## InNi2Pd [P4/mmm]
LDA (VWN) results
theoretical Eg: 0.00 eV

## C5H4Br2OS2 [C2/c], under 1 GPa
GLLB-SC results
directionally averaged hole effective mass (harmonic mean): 1.036 m_0

## Mo3WS2Se6 [P3m1]
HLE17 results
median optical transition energy: 3.471 eV

## SnZrHf4N8 [Amm2], [010] axis strained uniaxially by -1.2%
HSE06 hybrid DFT results
theoretical minimum direct band gap: 1.375 eV